Crystal  Space group  Theory  Result
C8H9BrN2O  P21  r2SCAN+rVV10  principal component of the electric field gradient at the oxygen site -14.6 ×10²¹ V/m²; asymmetry parameter of the electric field gradient at O 0.40; O quadrupolar coupling magnitude 9.03 MHz; highest nuclear quadrupole resonance frequency of oxygen 2.63 MHz; principal component of the electric field gradient at the bromine site 72.4 ×10²¹ V/m²; asymmetry parameter of the electric field gradient at Br 0.08
Mg2ZnSi2  No. 2  r2SCAN meta-GGA  principal component of the electric field gradient at the zinc site 2.48 ×10²¹ V/m²; asymmetry parameter of the electric field gradient at Zn 0.99; Zn quadrupolar coupling magnitude 7.32 MHz; highest nuclear quadrupole resonance frequency of zinc 1.94 MHz
Ti3Ag  No. 129  r2SCAN meta-GGA  principal component of the electric field gradient at the silver site -1.25 ×10²¹ V/m²; asymmetry parameter of the electric field gradient at Ag 0.00
Zr3Au2Zn  No. 123  r2SCAN meta-GGA  principal component of the electric field gradient at the zinc site 1.12 ×10²¹ V/m²; asymmetry parameter of the electric field gradient at Zn 0.00; Zn quadrupolar coupling magnitude 3.32 MHz; highest nuclear quadrupole resonance frequency of zinc 0.995 MHz
Rh5PdSn3  No. 193  r2SCAN meta-GGA  principal component of the electric field gradient at the palladium site -1.59 ×10²¹ V/m²; asymmetry parameter of the electric field gradient at Pd 0.00; Pd quadrupolar coupling magnitude 25.4 MHz; highest nuclear quadrupole resonance frequency of palladium 7.61 MHz; principal component of the electric field gradient at the tin site 12.1 ×10²¹ V/m²; asymmetry parameter of the electric field gradient at Sn 0.18
maslovite (BiPtTe)  -  r2SCAN+rVV10  principal component of the electric field gradient at the bismuth site 55.0 ×10²¹ V/m²; asymmetry parameter of the electric field gradient at Bi 0.00; Bi quadrupolar coupling magnitude 561 MHz; highest nuclear quadrupole resonance frequency of bismuth 93.5 MHz; principal component of the electric field gradient at the tellurium site -7.67 ×10²¹ V/m²; asymmetry parameter of the electric field gradient at Te 0.00
BaRh2Sn3  No. 63  r2SCAN meta-GGA  principal component of the electric field gradient at the barium site 6.75 ×10²¹ V/m²; asymmetry parameter of the electric field gradient at Ba 0.90; Ba quadrupolar coupling magnitude 38.5 MHz; highest nuclear quadrupole resonance frequency of barium 21.7 MHz; principal component of the electric field gradient at the rhodium site -3.59 ×10²¹ V/m²; asymmetry parameter of the electric field gradient at Rh 0.44
AgMnIrCl6  No. 163  r2SCAN+U  principal component of the electric field gradient at the chlorine site 17.6 ×10²¹ V/m²; asymmetry parameter of the electric field gradient at Cl 0.75; Cl quadrupolar coupling magnitude 34.9 MHz; highest nuclear quadrupole resonance frequency of chlorine 19.0 MHz
MnPd3Ag2  No. 65  r2SCAN meta-GGA  principal component of the electric field gradient at the manganese site -0.92 ×10²¹ V/m²; asymmetry parameter of the electric field gradient at Mn 0.21; Mn quadrupolar coupling magnitude 7.33 MHz; highest nuclear quadrupole resonance frequency of manganese 2.18 MHz
Ag6Zn6Sn  No. 71  r2SCAN meta-GGA  principal component of the electric field gradient at the tin site 12.7 ×10²¹ V/m²; asymmetry parameter of the electric field gradient at Sn 0.27
Sc6MnPd5  No. 71  r2SCAN meta-GGA  principal component of the electric field gradient at the manganese site -1.13 ×10²¹ V/m²; asymmetry parameter of the electric field gradient at Mn 0.64; Mn quadrupolar coupling magnitude 8.99 MHz; highest nuclear quadrupole resonance frequency of manganese 2.52 MHz
FeCoAlSi  No. 47  r2SCAN meta-GGA  principal component of the electric field gradient at the iron site -1.29 ×10²¹ V/m²; asymmetry parameter of the electric field gradient at Fe 0.82; principal component of the electric field gradient at the cobalt site -1.68 ×10²¹ V/m²; asymmetry parameter of the electric field gradient at Co 0.07; Co quadrupolar coupling magnitude 17.1 MHz; highest nuclear quadrupole resonance frequency of cobalt 3.66 MHz
Ba2Ir2Sn2N  No. 12  r2SCAN meta-GGA  principal component of the electric field gradient at the barium site -6.38 ×10²¹ V/m²; asymmetry parameter of the electric field gradient at Ba 0.58; Ba quadrupolar coupling magnitude 36.4 MHz; highest nuclear quadrupole resonance frequency of barium 19.2 MHz; principal component of the electric field gradient at the tin site -14.7 ×10²¹ V/m²; asymmetry parameter of the electric field gradient at Sn 0.84
Ca2Ni3Al9  Cmcm  r2SCAN meta-GGA  principal component of the electric field gradient at the calcium site 0.19 ×10²¹ V/m²; asymmetry parameter of the electric field gradient at Ca 0.61; Ca quadrupolar coupling magnitude 0.186 MHz; highest nuclear quadrupole resonance frequency of calcium 0.038 MHz
Cs2Mg3SnAs4  Cm  r2SCAN+rVV10  principal component of the electric field gradient at the tin site -8.19 ×10²¹ V/m²; asymmetry parameter of the electric field gradient at Sn 0.95
Li2SrUF8  No. 82  r2SCAN+U  principal component of the electric field gradient at the strontium site -3.04 ×10²¹ V/m²; asymmetry parameter of the electric field gradient at Sr 0.06; Sr quadrupolar coupling magnitude 22.4 MHz; highest nuclear quadrupole resonance frequency of strontium 3.73 MHz
LaYTeO6  No. 163  r2SCAN meta-GGA  principal component of the electric field gradient at the lanthanum site -0.055 ×10²¹ V/m²; asymmetry parameter of the electric field gradient at La 0.00; La quadrupolar coupling magnitude 0.276 MHz; highest nuclear quadrupole resonance frequency of lanthanum 0.059 MHz; principal component of the electric field gradient at the yttrium site 10.2 ×10²¹ V/m²; asymmetry parameter of the electric field gradient at Y 0.00
Ca3Ni2PdPt6  No. 166  r2SCAN meta-GGA  principal component of the electric field gradient at the nickel site 2.28 ×10²¹ V/m²; asymmetry parameter of the electric field gradient at Ni 0.00; Ni quadrupolar coupling magnitude 8.94 MHz; highest nuclear quadrupole resonance frequency of nickel 4.47 MHz; principal component of the electric field gradient at the palladium site -11.4 ×10²¹ V/m²; asymmetry parameter of the electric field gradient at Pd 0.00
Cr2Ni9Rh  No. 123  r2SCAN meta-GGA  principal component of the electric field gradient at the chromium site 0.09 ×10²¹ V/m²; asymmetry parameter of the electric field gradient at Cr 0.00; Cr quadrupolar coupling magnitude 0.323 MHz; highest nuclear quadrupole resonance frequency of chromium 0.161 MHz; principal component of the electric field gradient at the rhodium site -0.79 ×10²¹ V/m²; asymmetry parameter of the electric field gradient at Rh 0.00
NaCrF4  No. 14  r2SCAN+U  principal component of the electric field gradient at the sodium site -0.89 ×10²¹ V/m²; asymmetry parameter of the electric field gradient at Na 0.66; Na quadrupolar coupling magnitude 2.23 MHz; highest nuclear quadrupole resonance frequency of sodium 1.20 MHz; principal component of the electric field gradient at the chromium site 3.18 ×10²¹ V/m²; asymmetry parameter of the electric field gradient at Cr 0.07
Y2ScIrGa3Ge2  No. 38  r2SCAN meta-GGA  principal component of the electric field gradient at the germanium site -10.5 ×10²¹ V/m²; asymmetry parameter of the electric field gradient at Ge 0.14; Ge quadrupolar coupling magnitude 49.7 MHz; highest nuclear quadrupole resonance frequency of germanium 8.28 MHz
Cu2GaAlTe4  No. 121  r2SCAN+rVV10  principal component of the electric field gradient at the tellurium site -25.8 ×10²¹ V/m²; asymmetry parameter of the electric field gradient at Te 0.83
CoIr4Ga5  P4/mmm  r2SCAN meta-GGA  principal component of the electric field gradient at the cobalt site 0.69 ×10²¹ V/m²; asymmetry parameter of the electric field gradient at Co 0.00; Co quadrupolar coupling magnitude 7.02 MHz; highest nuclear quadrupole resonance frequency of cobalt 1.50 MHz
Y5In2O2  No. 74  r2SCAN meta-GGA  principal component of the electric field gradient at the indium site -2.41 ×10²¹ V/m²; asymmetry parameter of the electric field gradient at In 0.94; In quadrupolar coupling magnitude 45.0 MHz; highest nuclear quadrupole resonance frequency of indium 6.93 MHz
LaY2Ir7Cu2  No. 166  r2SCAN meta-GGA  principal component of the electric field gradient at the lanthanum site 5.91 ×10²¹ V/m²; asymmetry parameter of the electric field gradient at La 0.00; La quadrupolar coupling magnitude 29.5 MHz; highest nuclear quadrupole resonance frequency of lanthanum 6.31 MHz; principal component of the electric field gradient at the yttrium site 0.60 ×10²¹ V/m²; asymmetry parameter of the electric field gradient at Y 0.00
CsCuTe3  No. 15  r2SCAN+rVV10  principal component of the electric field gradient at the cesium site 1.95 ×10²¹ V/m²; asymmetry parameter of the electric field gradient at Cs 0.77; Cs quadrupolar coupling magnitude 0.162 MHz; highest nuclear quadrupole resonance frequency of cesium 0.033 MHz; principal component of the electric field gradient at the copper site -5.80 ×10²¹ V/m²; asymmetry parameter of the electric field gradient at Cu 0.42
Na3Cr2USe6  No. 12  r2SCAN meta-GGA  principal component of the electric field gradient at the chromium site -0.36 ×10²¹ V/m²; asymmetry parameter of the electric field gradient at Cr 0.11; Cr quadrupolar coupling magnitude 1.30 MHz; highest nuclear quadrupole resonance frequency of chromium 0.652 MHz
FeRh5Cu2  No. 139  r2SCAN meta-GGA  principal component of the electric field gradient at the iron site -0.35 ×10²¹ V/m²; asymmetry parameter of the electric field gradient at Fe 0.30; principal component of the electric field gradient at the copper site -0.36 ×10²¹ V/m²; asymmetry parameter of the electric field gradient at Cu 0.01; Cu quadrupolar coupling magnitude 1.93 MHz; highest nuclear quadrupole resonance frequency of copper 0.966 MHz
TiMnGa  No. 194  r2SCAN meta-GGA  principal component of the electric field gradient at the titanium site -1.45 ×10²¹ V/m²; asymmetry parameter of the electric field gradient at Ti 0.00; Ti quadrupolar coupling magnitude 8.67 MHz; highest nuclear quadrupole resonance frequency of titanium 1.86 MHz; principal component of the electric field gradient at the manganese site 6.37 ×10²¹ V/m²; asymmetry parameter of the electric field gradient at Mn 0.00
LaCo2Sb2  No. 129  r2SCAN meta-GGA  principal component of the electric field gradient at the lanthanum site 0.92 ×10²¹ V/m²; asymmetry parameter of the electric field gradient at La 0.00; La quadrupolar coupling magnitude 4.58 MHz; highest nuclear quadrupole resonance frequency of lanthanum 0.980 MHz
Y3Pd2Si4  No. 12  r2SCAN meta-GGA  principal component of the electric field gradient at the palladium site 10.0 ×10²¹ V/m²; asymmetry parameter of the electric field gradient at Pd 0.22; Pd quadrupolar coupling magnitude 160 MHz; highest nuclear quadrupole resonance frequency of palladium 47.6 MHz
Sc4GaGeO  No. 63  r2SCAN meta-GGA  principal component of the electric field gradient at the gallium site -2.71 ×10²¹ V/m²; asymmetry parameter of the electric field gradient at Ga 0.01; Ga quadrupolar coupling magnitude 11.2 MHz; highest nuclear quadrupole resonance frequency of gallium 5.60 MHz; principal component of the electric field gradient at the germanium site -3.91 ×10²¹ V/m²; asymmetry parameter of the electric field gradient at Ge 0.03